Compound, System, Theory, Remark, Lower limit of log10 of the uptake rate on Cu(111) over that on SiO2 (150 °C), Lower limit of log10 of the uptake rate on Cu(111) over that on SiO2 (250 °C), Lower limit of log10 of the uptake rate on Cu(111) over that on SiO2 (350 °C), Upper limit of log10 of the uptake rate on Cu(111) over that on SiO2 (150 °C), Upper limit of log10 of the uptake rate on Cu(111) over that on SiO2 (250 °C), Upper limit of log10 of the uptake rate on Cu(111) over that on SiO2 (350 °C)
bare Cu(111) versus amorphous SiO2 with 4.1 OH per nm², "initial uptake of methoxo(methyl)bis(methylcyclopentadienyl)hafnium after the inhibitor aniline (100 Pa; a layer with a one-molecule gap in each cell wherever it stays), precursor at 10 Pa", transition-state theory on r2SCAN+rVV10 (no better than guessing on published processes), "this method missed its lab check on sticking probabilities; first steps on ideal surfaces, not a film's selectivity; one patch of a glass that a learned potential made; the limits are for a further step that takes 1 s or no time; the reference surface relaxed to a lower form; the slab has a lower form; this approach missed its lab check on selectivity; uptake on Cu(111) is rough", -36.2, -32.2, -4.3, -23.8, -19.9, 0.0